Calculated properties

formula  symmetry  method  result
RaH2Cl4  Fddd  r2SCAN+rVV10  conduction-band density-of-states effective mass 0.50 mₑ; Nc at 300 K 8.9e+18 cm⁻³; energy difference between the first and second conduction bands 0.48 eV; hole eff. mass 4.4 mₑ; density of states effective mass of holes 5.1 mₑ; Nv at 300 K 2.9e+20 cm⁻³
NaTiVF6  C2/c  r2SCAN+U  conduction-band density-of-states effective mass 41 mₑ; Nc at 300 K 6.6e+21 cm⁻³; energy of the next same-spin conduction band above the lowest conduction band 0.00 eV; separation between the spin-up and spin-down conduction band minima 0.63 eV; density of states effective mass of holes 34 mₑ; Nv at 300 K 4.9e+21 cm⁻³
Cs2Sr2BiSb  P4mm  r2SCAN+rVV10  conduction-band density-of-states effective mass 0.22 mₑ; Nc at 300 K 2.6e+18 cm⁻³; energy difference between the first and second conduction bands 0.38 eV; hole eff. mass 1.5 mₑ; density of states effective mass of holes 1.7 mₑ; Nv at 300 K 5.6e+19 cm⁻³
PbBi2Ta2O9  Cmcm  DFT (r2SCAN)  conduction-band density-of-states effective mass 1.0 mₑ; Nc at 300 K 2.7e+19 cm⁻³; energy difference between the first and second conduction bands 0.01 eV; hole eff. mass 1.3 mₑ; density of states effective mass of holes 3.3 mₑ; Nv at 300 K 1.5e+20 cm⁻³
C12H12N4O8P2Zn2  P21/c  r2SCAN+rVV10  conduction-band density-of-states effective mass 11 mₑ; Nc at 300 K 9.2e+20 cm⁻³; energy difference between the first and second conduction bands 0.00 eV; hole eff. mass 15 mₑ; density of states effective mass of holes 17 mₑ; Nv at 300 K 1.8e+21 cm⁻³
C24H26N8  P-1  r2SCAN+rVV10  conduction-band density-of-states effective mass 11 mₑ; Nc at 300 K 9e+20 cm⁻³; energy difference between the first and second conduction bands 0.00 eV; hole eff. mass 8.4 mₑ; density of states effective mass of holes 10 mₑ; Nv at 300 K 8.4e+20 cm⁻³
C13H9BF2N2S  Cc  r2SCAN+rVV10  conduction-band density-of-states effective mass 4.8 mₑ; Nc at 300 K 2.6e+20 cm⁻³; energy difference between the first and second conduction bands 0.18 eV; hole eff. mass 9.1 mₑ; density of states effective mass of holes 9.6 mₑ; Nv at 300 K 7.5e+20 cm⁻³
iron indium sulfide  I-42m  r2SCAN+rVV10  conduction-band density-of-states effective mass 0.40 mₑ; Nc at 300 K 6.3e+18 cm⁻³; energy of the next same-spin conduction band above the lowest conduction band 0.72 eV; hole eff. mass 6.0 mₑ; density of states effective mass of holes 10 mₑ; Nv at 300 K 8.3e+20 cm⁻³
PaNbMoO6  P-31c  r2SCAN+U  conduction-band density-of-states effective mass 3.1 mₑ; Nc at 300 K 1.4e+20 cm⁻³; energy of the next same-spin conduction band above the lowest conduction band 0.14 eV; hole eff. mass 2.2 mₑ; density of states effective mass of holes 2.9 mₑ; Nv at 300 K 1.2e+20 cm⁻³
Sc2HfS5  Cmcm  DFT (r2SCAN)  conduction-band density-of-states effective mass 1.4 mₑ; Nc at 300 K 4.2e+19 cm⁻³; energy difference between the first and second conduction bands 0.08 eV; hole eff. mass 0.55 mₑ; density of states effective mass of holes 0.84 mₑ; Nv at 300 K 1.9e+19 cm⁻³
CsRb2TiF7  P4/mbm  DFT (r2SCAN)  conduction-band density-of-states effective mass 38 mₑ; Nc at 300 K 6e+21 cm⁻³; energy difference between the first and second conduction bands 0.00 eV; hole eff. mass 2.4 mₑ; density of states effective mass of holes 11 mₑ; Nv at 300 K 9.2e+20 cm⁻³
Ba2Zn2P3  C2/m  r2SCAN+rVV10  conduction-band density-of-states effective mass 1.0 mₑ; Nc at 300 K 2.5e+19 cm⁻³; energy difference between the first and second conduction bands 0.18 eV; hole eff. mass 0.56 mₑ; density of states effective mass of holes 1.5 mₑ; Nv at 300 K 4.5e+19 cm⁻³